ScPdPtAl (No. 216) by DFT-r2SCAN -> NN Pd–Al separation 2.75 Å, NN Sc–Pd separation 2.75 Å, NN Sc–Pt separation 2.75 Å
Rb2TlNi3F12 (No. 166) by r2SCAN+U -> NN Ni–F separation 1.91 Å, NN Tl–F separation 2.18 Å, NN Rb–F separation 3.05 Å
yttrium orthovanadate (No. 125) by DFT-r2SCAN -> NN V–O separation 1.73 Å, NN Y–O separation 2.37 Å
Pd5AuGa6 (Cmmm) by DFT-r2SCAN -> NN Pd–Ga separation 2.62 Å, NN Au–Ga separation 2.69 Å
V5Mn (No. 74) by DFT-r2SCAN -> distance between nearest vanadium atoms 2.51 Å, NN V–Mn separation 2.55 Å
C12H11ClN4O (P-1) by r2SCAN+rVV10 -> NN H–N separation 1.01 Å, NN C–H separation 1.08 Å, NN C–O separation 1.23 Å, NN C–N separation 1.30 Å, distance between nearest carbon atoms 1.39 Å, NN C–Cl separation 1.75 Å
CuSnSbO6 (No. 102) by DFT-r2SCAN -> NN Sb–O separation 1.98 Å, NN Cu–O separation 1.99 Å, NN Sn–O separation 2.04 Å
Sc2HfGa (No. 123) by DFT-r2SCAN -> NN Sc–Ga separation 2.91 Å, NN Sc–Hf separation 3.18 Å